First-principles data

- Pd2In [Pnma]: RPBE (remark: not checked against measurements) resistivity–mean free path product for transport along a, constant-λ approximation 24.7 ×10⁻¹⁶ Ω m², (ρ₀λ)_b, constant mean free path 11.8 ×10⁻¹⁶ Ω m², ρλ along the c axis at constant λ 10.6 ×10⁻¹⁶ Ω m², (ρ₀λ)_avg, average over transport directions, constant mean free path 13.7 ×10⁻¹⁶ Ω m²